{"formula": "cubic Ta7Nb", "sg": "Im-3m, No. 229", "xc": "PET-MAD-S 1.6 (machine-learned potential)", "ΔH_f [eV atom⁻¹]": 0.00}
{"formula": "rhombohedral CdZnSn2O6", "sg": "R3, No. 146", "xc": "GGA-PBEsol", "ΔH_f [eV atom⁻¹]": -1.54}
{"formula": "orthorhombic copper indium selenide (CuInSe2)", "sg": "Amm2, No. 38", "xc": "LAK", "remark": "doubtful: it includes the strain energy of another functional's geometry", "ΔH_f [eV atom⁻¹]": -0.55, "experiment": "CuInSe2 (I-42d): formation enthalpy = -200 kJ/mol"}
{"formula": "rhombohedral Sn3ZnO4", "sg": "R3m, No. 160", "xc": "LDA", "ΔH_f [eV atom⁻¹]": -1.37}